{"formula": "amorphous form of InGaZnO₄", "case": "In atom (bonded to 5 O at 2.04 to 2.38 Å), pristine, quenched model 8", "xc": "LAK on r2SCAN geometries", "remark": "such values missed their lab check, which had only other elements; a learned potential made the glass", "quadrupole coupling C_Q of ¹¹⁵In [MHz]": -292}